Simulation summary

According to TASK, TiOF2 (P4/mmm, #123) has a calculated excess of the least direct gap over the band gap in TASK of 0.00 eV.
According to TASK, SnSr3Cl8 (I4/mmm, #139) has a calculated excess of the least direct gap over the band gap in TASK of 0.35 eV.
According to TASK, In2CuLiSe4 (I-4, #82) has a calculated excess of the least direct gap over the band gap in TASK of 0.00 eV.
At the TASK level, SnSCNF (Pnma, #62) shows a calculated excess of the least direct gap over the band gap in TASK of 0.17 eV.
At the TASK level, Ga2SiSe (I-42d, #122) shows a calculated excess of the least direct gap over the band gap in TASK of 0.34 eV.
According to TASK, TiBa2OF6 (Cc, #9) has a calculated excess of the least direct gap over the band gap in TASK of 0.00 eV.